First-principles data

AgTiWO₆ [C2/c] | DFT (r2SCAN) (remark: has imaginary modes; without LO-TO splitting) | highest-frequency Γ mode without LO–TO splitting 797 1/cm